compound, system, theory, remark, thermodynamic charge-state transition energy (0/-1) measured from the valence band top of amorphous Si3N4 [eV]
interstitial C atom in the vicinity of the SiO2/Si3N4 interface, "1.3 Å into the amorphous SiO2 from interface 2, bonded to 1 N + 1 O + 1 Si at charge +2, bonded to 1 O + 2 Si at charge -2", TASK, one site in one model; the defect moves or rebonds away from this site; the same calculation in HSE06 missed its lab check, 2.03
H_i near the a-Al2O3/a-Si3N4 interface, "3.8 Å from interface 2 in a-Si3N4, bonded to 1 N for q = +1 and to 1 Si for q = -1", TASK, "one site in one model; one charge is only metastable; its rebonding leaves an atom further out short of a bond; the H stays a proton, with its electrons on the stack's own atoms; not converged with the cell's size; its depth differs with its charge; the same calculation in HSE06 missed its lab check", -0.02